Simulation summary

At the HSE level, C replacing Al (CAl) in alpha-alumina (R-3c) (charge 0, spin 1/2, about C3 symmetry, nucleus: Al with 6 O at 1.86 to 1.96 Å, 5.72 Å from the atom with the most spin, mean of 3 alike) shows a quadrupole coupling eQVzz/h of ²⁷Al of 1.85 MHz, a field-gradient asymmetry η of 0.70 and a net spin on the atom (in its Voronoi cell) of 0.001 electrons.
According to r²SCAN on HSE06 geometries, a vacancy on the N sublattice (VN) in w-aluminum nitride (charge -2, spin 1/2, about Cs symmetry, nucleus: Al with 4 N at 1.86 to 1.90 Å, 5.24 Å from the atom with the most spin, mean of 2 alike) has a quadrupole coupling eQVzz/h of ²⁷Al of -3.11 MHz and a net spin on the atom (in its Voronoi cell) of 0.011 electrons.